Simulation summary

orthorhombic ordered Hf$_{0.5}$Ti$_{1.5}$N (Amm2)
functional: r²SCAN
net moment: 0.00 μB per atom